Calculated properties

DFT-PBEsol run on B₂V₃ (space group P4/mbm), -0.8% biaxial strain in the (001) plane finished: calculated energy band gap = 0.00 eV; vs measured: unstrained B2V3 (P4/mbm): band gap 0 eV (metallic, no gap)
DFT-HSE06 run on rock-salt ZnTe (space group Fm-3m) finished: density of electronic states g(E) within roughly 0.2 eV on either side of the Fermi level = 0.376 states/eV per atom, mean Fermi velocity ⟨vF⟩ = 6.522 10⁵ m/s
DFT-r2SCAN run on NbSiV₂ (space group Ama2), -0.5% biaxial strain in the (100) plane finished: V/N = 14.0 Å³/atom
DFT (LDA) run on B₂InN₃ (space group P6₃/m) finished: hole eff. mass (directional harmonic avg.) = 1.589 m_0
DFT-PBEsol run on Co2PdCu2 (space group C2/m), spins parallel finished: net spin moment = 0.69 μB/atom
WC run on Cu6Hf2ZrAs6 (space group P-31m) finished: density of electronic states g(E) within roughly 0.4 eV on either side of the Fermi level = 0.202 states/eV per atom
DFT-PBEsol run on LaPd2Al2 (space group P4/nmm) finished: V/N = 19.2 Å³/atom
DFT-HSE06 run on Y5As (space group R-3m) finished: V/N = 32.2 Å³/atom